DFT results

diamond cubic Si (space group Fd-3m), nearest-neighbor H<sub>i</sub>–In<sub>Si</sub> pair, in its lowest form at each charge by HSE06 hybrid DFT (remark: it may have changed its form) => change in formation energy at +2% biaxial strain in the (001) plane in the most favourable orientation (charge 0) -322 meV, change in formation energy at +1% strain under uniaxial stress along [110] in the most favourable orientation (charge 0) -85 meV
gas-phase reaction B(vinyl)3 → B(vinyl)2 + vinyl by a collision-limit estimate on ωB97M-V//PBE0-D3(BJ) (remark: not checked against measurements) => log10 of an upper bound on the high-pressure rate constant in s⁻¹ (200 °C) -29.8, log10 of an upper bound on the high-pressure rate constant in s⁻¹ (300 °C) -21.0, log10 of an upper bound on the high-pressure rate constant in s⁻¹ (400 °C) -14.9
the gas-phase reaction MoO2Br2 + SiCl(OSiH3)3 → MoO2BrCl + SiBr(OSiH3)3, second reactant: a molecular model of a chloride; surface modeled: silica by PW6B95-D3(BJ)//ωB97X-D3(BJ) (remark: not checked against measurements) => reaction enthalpy at 298 K 11.8 kJ/mol
gaseous SnF3(OH)⁻, doublet, anion of: trifluoro(hydroxo)tin by ωB97X-D3(BJ) => highest Hirshfeld spin population on one F atom 0.14, Hirshfeld spin population on the hydroxo ligand 0.06
2H-WS<sub>2</sub> (space group P6<sub>3</sub>/mmc), Ir<sub>W</sub> center, in the growth that favours it most, with chemical potentials relative to the elements of -0.39 eV for Ir and -1.54 eV for W by r2SCAN+rVV10 with HSE06 band edges (remark: the defect may not keep this charge in a larger cell; not checked against measurements) => formation energy with Fermi level at valence band top (charge +3) 3.56 eV, formation energy with Fermi level at valence band top (charge +2) 3.11 eV
unsupported 2-cation-layer HfO<sub>2</sub> (101) slab cleaved from the tetragonal P42/nmc phase, indexed on a 3.6 × 3.6 × 5.2 Å cell, with 4 × (O replaced by 2 F) on each face per 45 Å² cell by one-shot HSE06 on r2SCAN+rVV10 orbitals and geometries (remark: not checked against measurements) => energy of the crystal that it was cut from relative to the bulk monoclinic (P21/c) phase 155.5 meV per cation
gas-phase Br⁺ formation via e⁻ + YBr → Y + Br⁺ + 2e⁻ by CCSD(T)//ωB97X-D3(BJ) (remark: not checked against measurements; includes a large, rough spin-orbit shift; an atom's spin-orbit lowering may be too small) => thermochemical threshold energy at 0 K 16.26 eV
aqueous cleavage of the Si-H bond of Si(SiH3)(PH2)(OH)-H (a cluster model of silicon with phosphorus) by HF, 3 further explicit waters, etchant at 1 mol/L, associative path by LC-ωPBE-D3(BJ)/SMD//B3LYP-D4 (remark: this method missed its lab check; the change with temperature is unreliable) => log10 of the Eyring rate per bond in s⁻¹ (80 °C, 1 mol/L of etchant) 1.4